Simulation summary

Within HSEsol, the (100) surface of Sc5SiSe4 in I4/m (17.1 Å film) is found to have a DOS within ~0.2 eV of EF of 0.341 states/eV per atom.